Q: What does PET-OMat-S+D3(BJ) (machine-learned potential) give for Li2HgSiS2Se2 (Fmm2)?
A: The atomic volume is 22 Å3/atom.

Q: What does OFR2 give for YPt5As (P4/mmm)?
A: The atomic volume is 17 Å3/atom.

Task: estimate the r2SCAN+D3(BJ) result for HfNbPtS6 (P3m1, trigonal).
Answer: atomic volume 20 Å3/atom

Q: What does PBEsol give for K2TeBr4I2 (C2/m, monoclinic) (-2% (010) biaxial strain)?
A: The atomic volume is 35 Å3/atom.

Task: estimate the r²SCAN result for Sc4PbAsTe2 (P2/m).
Answer: atomic volume 25 Å3/atom

Q: What does PBEsol give for NaO2I (C2/c, monoclinic)?
A: The atomic volume is 16 Å3/atom.

Task: estimate the OFR2 result for VTaMoMn (P4_2/mmc, tetragonal).
Answer: atomic volume 14 Å3/atom

Q: What does PBEsol give for Co12PdRu3 (P-6m2, hexagonal)?
A: The atomic volume is 11 Å3/atom.